1. 4H-SiC, Nb substituting for Si, in its lowest form at each charge: r²SCAN (remark: not checked against measurements) relaxation volume (charge -1, Fermi level at the valence band top) 9.8 Å³, relaxation volume (charge -1, Fermi level at the conduction band bottom) 9.4 Å³, slope of the formation energy with tensile biaxial strain in the (001) plane (charge -1, Fermi level at the valence band top) -302 meV/%, slope of the formation energy with tensile strain under uniaxial stress along [100] (charge -1, Fermi level at the valence band top) -121 meV/%